lone Au adatom on Cl/Si(111) with every first-layer Si atom bearing one Cl by r2SCAN+rVV10 => distance to the nearest Si atom (at the easiest hop's saddle) 2.25 Å, height above the clean surface's outermost atom (at the easiest hop's saddle) -0.49 Å, magnitude of its Hirshfeld spin moment (at the easiest hop's saddle) 0.21 μB